Sc5PdGa4 (P4/mmm, no. 123) | PET-OMat-S (machine-learned potential) | shear modulus (Hill average): 32.95 GPa | Young's modulus (Hill average): 87.16 GPa | elastic constant C11: 101.7 GPa | elastic constant C12: 76.64 GPa | elastic constant C13: 72.44 GPa | elastic constant C33: 92.71 GPa